At the LDA level, Mg2HgZn3S6 (P3m1) shows an E_f of -0.98 eV/atom. At the HSE06+D3(BJ) level, WTaS2Se2 (P-6m2) shows an E_f of -0.91 eV/atom. According to r²SCAN, CsRbCaBr4 (I4mm) has an E_f of -2.27 eV/atom. At the GGA-PBEsol level, ZrAuIn (P6_3mc) shows an E_f of -0.50 eV/atom. As measured, CuInSe2 (I-42d) has a formation enthalpy of -200 kJ/mol. According to GGA-PBEsol, copper indium diselenide (R3m) has an E_f of -0.36 eV/atom. At the r²SCAN level, NiY2SiO6 (R-3) shows an E_f of -3.05 eV/atom. According to LDA, BaSrInRh3O8 (R3m) (remark: doubtful: it includes the strain energy of another functional's geometry) has an E_f of -1.72 eV/atom. At the MACE-MPA-0 (machine-learned potential) level, NbAuAl2 (P4/mmm) shows an E_f of -0.31 eV/atom. At the PET-OMat-S (machine-learned potential) level, Ag2CdSiSe2S2 (Pc) shows an E_f of -0.42 eV/atom. At the WC level, SrGaTaSe5 (C2/c) (remark: doubtful: it includes the strain energy of another functional's geometry) shows an E_f of -0.90 eV/atom. At the r2SCAN+rVV10 level, Cu3AuSn4Sb4 (P-43m) (remark: doubtful: it includes the strain energy of another functional's geometry) shows an E_f of 0.08 eV/atom. According to optB88-vdW, W8Pd (I4/mmm) (remark: doubtful: it includes the strain energy of another functional's geometry) has an E_f of 0.17 eV/atom. According to HSE, SrO3 (Aea2) has an E_f of -1.43 eV/atom. According to HSE, Ba4Mg2PdAuSn4 (Imm2) has an E_f of -0.63 eV/atom. At the LDA level, Cd3Sn2Te5 (C2/m) shows an E_f of -0.26 eV/atom. According to HSE, Pt4SeS3 (I-42m) has an E_f of -0.60 eV/atom. At the LDA level, Sn2Zn3Te5 (I-4m2) shows an E_f of -0.05 eV/atom. According to BEEF-vdW, HfSnO4 (C2/m) has an E_f of -2.37 eV/atom. According to GGA-PBEsol, TiSiP2 (Pm) has an E_f of -0.68 eV/atom. According to HSE, AgCs2AlF6 (Fm-3m) has an E_f of -2.93 eV/atom. At the MACE-MPA-0 (machine-learned potential) level, PdCuO2 (C2/m) shows an E_f of -0.55 eV/atom. At the SCAN level, Ba3MgO (Pm-3m) shows an E_f of -1.15 eV/atom. According to LDA, CaAl2As2 (R-3m) has an E_f of -0.71 eV/atom. At the PET-OMat-S (machine-learned potential) level, Al5N2P3 (R3m) shows an E_f of -0.63 eV/atom. According to MS-B86bl, CaPd2Pt2Ag (Imm2) (remark: doubtful: it includes the strain energy of another functional's geometry) has an E_f of -0.43 eV/atom. According to HSE, InGa4P5 (R3m) (remark: doubtful: two programs disagree under PBEsol) has an E_f of -0.46 eV/atom. At the optB88-vdW level, HfTi2PtAu2Al3 (Amm2) shows an E_f of -0.70 eV/atom. According to MACE-MPA-0 (machine-learned potential), TiVMoTe6 (Cm) (remark: doubtful: it includes the strain energy of another functional's geometry) has an E_f of -0.41 eV/atom. According to HSE, SrGe2Se3 (P-3m1) has an E_f of -0.78 eV/atom. According to BEEF-vdW, CaAgZnAl2 (Imm2) has an E_f of -0.20 eV/atom. According to MACE-MPA-0 (machine-learned potential), TaMo (Imma) has an E_f of -0.18 eV/atom. At the OFR2 level, ZrAuIn2 (P4/mmm) shows an E_f of -0.43 eV/atom.